Calculated properties

amorphous InGaZnO4, O atom (bonded to 3 In; 3.68 Å from the defect) at interstitial H (charge -1; as a hydroxyl; nearest metals Zn at 2.5 Å, Zn at 2.6 Å, In at 2.6 Å, In at 2.8 Å and Ga at 2.9 Å) by r²SCAN (remark: not checked against measurements; a learned potential made the glass; metals trap two of the electrons, and in HSE06 such forms are almost never as stable as charge +1; includes a lasting rearrangement of the glass; without the cell's charged background, about 0.2 eV higher per unit of positive charge; with the core hole its sign may differ) → O 1s binding energy shift in the initial-state approximation, relative to the O mean in the pristine film -0.56 eV, initial-state O 1s core-level shift (CLS) from the same atom's binding energy in the pristine structure -0.28 eV